PBEsol gives Be2SSe (No. 115) (ε_biax = -1% in the (100) plane) a volume of 15.4 Å³/atom.